Simulation summary

tetragonal Ti₂NbCu (P4₂/mmc, No. 131) by r²SCAN+rVV10 -> calculated band gap 0.00 eV
monoclinic AgSe₅ (C2, No. 5) by HSE06 -> calculated band gap 1.43 eV